compound & system & theory & remark & interaction energy (0.6 Å apart) [eV] & interaction energy (0.7 Å apart) [eV] & interaction energy (0.8 Å apart) [eV] & interaction energy (0.9 Å apart) [eV] & interaction energy (1 Å apart) [eV] & interaction energy (1.1 Å apart) [eV] \\
\hline
isolated neutral Mg–Zr atom pair & lowest electronic state found, relative to the separate atoms & scalar-relativistic MP2 & not checked against measurements & 550.0 & 325.4 & 207.3 & 140.2 & 97.86 & 67.32 \\